Calculated properties

When TlGaTeSe (Amm2) is calculated with PBE, the conduction-band effective mass is 0.43 m_0.

When Ga₂YLaO₆ (No. 123) is calculated with PBEsol, the conduction-band effective mass is 0.52 m_0.

We ran PBE on ordered Mg₀.₅Cd₀.₅SnO₃ (No. 146) (+1% (0001) biaxial strain) and found that its conduction-band effective mass is 0.21 m_0.

When ordered CdS₀.₇₅Se₀.₂₅ (No. 156) is calculated with PBEsol, the conduction-band effective mass is 0.09 m_0.

When BAlN₂ (No. 115) (-0.5% (001) biaxial strain) is calculated with r2SCAN, the conduction-band effective mass is 0.42 m_0.

We ran PBEsol on GaInO₃ (No. 148) (+1.6% biaxial strain parallel to (0001), zero out-of-plane strain) and found that its conduction-band effective mass is 0.16 m_0.

When ordered Zn₀.₅Cd₀.₅Ga₀.₅Al₁.₅O₄ (No. 160) (-1.5% (0001) biaxial strain) is calculated with r2SCAN, the conduction-band effective mass is 0.33 m_0.

When ordered CaZr₀.₅Hf₀.₅O₃ (No. 225) (keeping the Sr₂ZrHfO₆ lattice) is calculated with PBE+rVV10L, the conduction-band effective mass is 0.52 m_0.

We ran r2SCAN on NbPb₂AlO₆ (No. 38) (Amm2 site ordering, fraction of unlike pairs = 67%) (remark: doubtful) and found that its conduction-band effective mass is 1.42 m_0.

When ZnPb₂SSe₂ (No. 119) (keeping the Cd₂ZnSSe₂ lattice) is calculated with PBE (remark: doubtful: the gap is so narrow that the bands may be inverted), the conduction-band effective mass is 0.41 m_0.

When SnTiO₄ (No. 30) is calculated with LDA, the conduction-band effective mass is 1.18 m_0.

When brookite (TiO₂) is calculated with PBE, the conduction-band effective mass is 1.52 m_0. Experiment gives TiO2 (anatase, I41/amd) an electron mass of 1 m_e (single crystal).

When AlGa₂P₃ (No. 119) (keeping the Ga₂AlAs₃ lattice) is calculated with rSCAN, the conduction-band effective mass is 0.12 m_0.

When ZrAl₂SrO₆ (No. 123) (at a pressure of 6 GPa) is calculated with PBEsol, the conduction-band effective mass is 0.57 m_0.

We ran r2SCAN on TiPbBa₂O₆ (No. 225) and found that its conduction-band effective mass is 0.36 m_0.

We ran PBEsol on Rb2AgAsO4 (P21/m) and found that its conduction-band effective mass is 0.39 m_0.